| crystal | functional | remark | defect segregation energy, E_seg, from the RuAl bulk to the boundary (negative for attraction) [eV] |
|---|---|---|---|
| diffusion of the pair of substitutional S and a vacancy on Ru sites along the Σ5 (210)[001] symmetric tilt grain boundary in CsCl-type RuAl | r2SCAN | not checked against measurements; the defect's lowest form includes an antisite, and might come apart | -1.93 |